Calculated properties

| Crystal | Space group | Theory | Average DOS within approximately ±0.2 eV of the Fermi level [states/eV per atom] |
|---|---|---|---|
| Ru2CO | I41/amd | HSE06 | 0.417 |